Calculated properties

With HSE06, we obtain for O on N's site next to Si on Al's site in wurtzite AlN (P63mc) (charge -1, spin 1/2, about Cs symmetry, nucleus: Al with 4 N at 1.88 to 1.90 Å, 3.26 Å from the atom with the most spin, mean of 2 alike) a quadrupole coupling eQVzz/h of ²⁷Al of 2.22 MHz, a field-gradient asymmetry η of 0.53, a net spin on the atom (in its Voronoi cell) of 0.011 electrons, a net s spin on the atom (in its PAW sphere) of 0.003 electrons, a net p spin on the atom (in its PAW sphere) of 0.004 electrons and a net d spin on the atom (in its PAW sphere) of 0.001 electrons. Calculations on Al-site Co (Co_Al) in corundum (Al₂O₃) (charge -1, spin 3/2, about C3 symmetry, nucleus: Al with 6 O at 1.86 to 1.98 Å, 3.44 Å from the atom with the most spin, mean of 3 alike) with DD-PBE0 on HSE06 geometries yield a quadrupole coupling eQVzz/h of ²⁷Al of -4.46 MHz and a net spin on the atom (in its Voronoi cell) of 0.001 electrons.